Computed values

When CH3CNCH adsorbed on Ni-terminated δ-Ni2Si(100) (axes b < a < c) is calculated with optB88-vdW//rev-vdW-DF2 (remark: the same calculation in rev-vdW-DF2 missed its lab check), the formation energy (against CH4(g), NH3(g) and H2(g)) is 3.84 eV. We ran detailed balance with unit sticking on r²SCAN+rVV10//rev-vdW-DF2 on the PF₃/Mo(110) adsorption system (remark: the same calculation in rev-vdW-DF2 missed its lab check on binding energies) and found that its log10 of the desorption rate constant in s⁻¹ (200 °C) is -2.8, its log10 of the desorption rate constant in s⁻¹ (300 °C) is 0.5 and its log10 of the desorption rate constant in s⁻¹ (400 °C) is 2.8. We ran rev-vdW-DF2//r²SCAN+rVV10 on the reaction SiH2* → SiH* + H* (decomposition of an adsorbed fragment; the group's H moves to a surface Ge atom that is bonded to its site) bridging neighbouring atoms of two dimers in one row (Ge and Sn) on Ge(001)-(2×1), bare except at the reaction site (slab model with a 2.56 nm² lateral cell) (remark: r2SCAN+rVV10 missed its lab check on barriers; other bonds change too; the surface rearranged as it relaxed) and found that its reverse barrier is 0.21 eV. We ran DFT-HSE06 on a magnesium interstitial (Mgᵢ) in β-trisilicon tetranitride [P6₃/m] (charge state +2) (remark: rough, as an atom is too loosely held to be harmonic) and found that its on-site force constant of Mg (softest direction) is 1.9 eV/Å², its on-site force constant of Mg (intermediate direction) is 6.9 eV/Å² and its on-site force constant of Mg (stiffest direction) is 6.9 eV/Å². When B on Si's site next to interstitial Cr in diamond cubic Si [Fd-3m] (charge 0, spin 5/2, about C3v symmetry, nucleus: Si with 1 B at 2.07 Å and 3 Si at 2.39 Å, 4.31 Å from the atom with the most spin) is calculated with DFT-HSE06 (remark: the isotropic part lacks core polarization), the principal ²⁹Si hyperfine value (smallest in size) is -4.37 MHz, the principal ²⁹Si hyperfine value (middle in size) is -4.37 MHz and the principal ²⁹Si hyperfine value (largest in size) is -4.63 MHz. When one H2 molecule in a-SiC:H with 42 at.% H (modeled as Si₄₀C₄₄H₆₀) (bottleneck aperture in one simulation box, ringed by 9 Si and 9 C atoms, centered 1.65 Å from the closest atom of the empty glass, 1.85 Å H-to-H closest contact) is calculated with r²SCAN+rVV10 (remark: not checked against measurements; the glass is a bond-switching model), the barrier to permeation (highest point of the easiest path through the glass, relative to the free gas) is 0.79 eV, the barrier to diffusion (highest point of the easiest path through the glass, relative to the lowest site) is 0.93 eV and the zero-point correction to the barrier to permeation is 0.13 eV. We ran r²SCAN+rVV10 on the reaction O-H* + RuO4 → O* and (RuO4·H)* on TiN(111) capped by 1 ML O in the next-layer N positions, with one in three O bearing H (0.93 nm² of surface per supercell) (remark: not checked against measurements) and found that its reaction energy (from the separated reactants to the adsorbed products) is -4.55 eV. When an N,N'-dimethylacetamidinate (Me-amd) adlayer on Al/Sc-terminated Al₃Sc(111) (1.16 nm² cell, Me-amd: N,N'-dimethylacetamidinate) is calculated with rev-vdW-DF2 (remark: not checked against measurements), the mean formation energy per adsorbate (0.9 per nm², against CH4(g), NH3(g) and H2(g)) is 2.73 eV, the mean formation energy per adsorbate (1.7 per nm², against CH4(g), NH3(g) and H2(g)) is 2.70 eV, the mean formation energy per adsorbate (2.6 per nm², against CH4(g), NH3(g) and H2(g)) is 2.75 eV and the mean formation energy per adsorbate (3.4 per nm², against CH4(g), NH3(g) and H2(g)) is 3.10 eV. We ran ωB97X-D3(BJ) on gaseous ReI (name: rhenium monoiodide) (remark: a ground state's spin is unsure) and found that its Hirshfeld charge on the Re atom is 0.25 e, its Hirshfeld charge on the I atom is -0.25 e, its Hirshfeld spin population on the Re atom is 5.65 and its Hirshfeld spin population on the I atom is 0.35. When the nitrogen-germanium pair (N_O–Ge_Si) in quartz (silicon dioxide) [P3₂21] (charge 0, spin 1/2, about C1 symmetry, nucleus: O with 1 Si at 1.61 Å and 1 Ge at 1.73 Å, 2.84 Å from the atom with the most spin) is calculated with DD-PBE0 on HSE06 geometries, the isotropic ¹⁷O hyperfine coupling a is -8.76 MHz, the axial ¹⁷O hyperfine coupling b (A∥ = a + 2b) is -2.87 MHz, the quadrupole coupling eQVzz/h of ¹⁷O is -6.55 MHz and the net spin on the atom (in its Voronoi cell) is 0.014 electrons. When wurtzite AlN with Mg on 25% of the cation sites and Zr on 25% of the cation sites, with the dopants filling whole columns along c (stress-free, Al24Mg12Zr12N48 cell) is calculated with DFT-r2SCAN (remark: the same calculation in r2SCAN+rVV10 missed its lab check), the electromechanical coupling kt² is 19.5 %. We ran DFT (LDA) on wz-AlN with a cation-site Sc concentration of 20.8% (zero pressure, one Al₃₈Sc₁₀N₄₈ SQS) (remark: the same calculation in r2SCAN+rVV10 missed its lab check) and found that its optical permittivity perpendicular to c is 5.03 and its optical permittivity along c is 5.28.